ZrVB4 in Immm was studied in DFT (PBEsol), where its mean distance from V to its 12 nearest neighbours equals 2.414 Å.